RuNi [P-3m1]; r²SCAN+rVV10; formation energy 0.1 eV atom⁻¹